Calculated properties

With RPBE, we obtain for grain boundary diffusion of H along the Σ3(111)[1-10] symmetric tilt boundary of fcc Ir (remark: the same calculation in r2SCAN missed its lab check) a solute segregation energy from the preferred site in bulk iridium (negative for binding) of 0.00 eV.